Simulation summary

compound  case  method  remark  ⁶⁷Zn C_Q [MHz]  η (EFG)
amorphous InGaZnO4 of low density (5.24 g/cm³)  Zn atom (with a share of the trapped electrons; neighbours O at 1.98, 1.99 and 2.02 Å; nearest metal In at 2.66 Å; 4.3 Å from the defect) at interstitial H (charge -1; as a hydroxyl; nearest metals Ga at 2.5 Å, In at 2.6 Å, In at 2.9 Å, Ga at 2.9 Å and In at 3.0 Å)  DFT (r2SCAN)  such values missed their lab check; a learned potential made the glass; metals trap two of the electrons, and in HSE06 such forms are almost never as stable as charge +1; includes a lasting rearrangement of the glass  11.6  0.66